| compound | system | functional | remark | result |
|---|---|---|---|---|
| Pt_Al in NiAl(110) (Al/Ni-terminated, site depth 4.2 Å) | - | rev-vdW-DF2 | - | h_Pt above the clean-surface top atomic plane -4.16 Å; Pt displacement from the ideal lattice site 0.01 Å; nearest Pt–Ni separation 2.62 Å; nearest Pt–Al separation 2.78 Å; net Bader charge of Pt -1.32 e; maximum host-atom displacement Δr$_{max}$ 0.15 Å |
| one platinum atom replacing a host atom 4.0 Å beneath the (0001) face of ferromagnetic cobalt | - | rev-vdW-DF2 | - | h_Pt above the clean-surface top atomic plane -3.92 Å; Pt displacement from the ideal lattice site 0.05 Å; nearest Pt–Co separation 2.52 Å; net Bader charge of Pt -0.69 e; change in the slab's magnetic moment -0.9 μB; maximum host-atom displacement Δr$_{max}$ 0.10 Å |
| Pt in place of one Mo atom 4.6 Å below the Mo(100) surface | - | rev-vdW-DF2 | - | h_Pt above the clean-surface top atomic plane -4.62 Å; Pt displacement from the ideal lattice site 0.02 Å; nearest Pt–Mo separation 2.77 Å; net Bader charge of Pt -1.22 e; maximum host-atom displacement Δr$_{max}$ 0.08 Å |
| substitutional Pt on one Si site 1.4 Å below the Si-terminated NiSi$_{2}$(111) surface | - | rev-vdW-DF2 | - | h_Pt above the clean-surface top atomic plane -1.57 Å; Pt displacement from the ideal lattice site 0.13 Å; nearest Pt–Si separation 2.49 Å; nearest Pt–Ni separation 2.53 Å; net Bader charge of Pt -0.99 e; maximum host-atom displacement Δr$_{max}$ 0.31 Å |
| substitutional Pt impurity at a lattice site 3.8 Å beneath the (100) surface of Ir | - | rev-vdW-DF2 | the real surface reconstructs, unlike this one | h_Pt above the clean-surface top atomic plane -3.76 Å; Pt displacement from the ideal lattice site 0.01 Å; nearest Pt–Ir separation 2.75 Å; net Bader charge of Pt -0.16 e; maximum host-atom displacement Δr$_{max}$ 0.02 Å |
| single Pt-for-Si substitution 0.6 Å beneath the terminating Ni layer of δ-Ni$_{2}$Si(100) | axes b < a < c | rev-vdW-DF2 | - | h_Pt above the clean-surface top atomic plane -0.86 Å; Pt displacement from the ideal lattice site 0.26 Å; nearest Pt–Ni separation 2.39 Å; net Bader charge of Pt -0.54 e; maximum host-atom displacement Δr$_{max}$ 0.17 Å |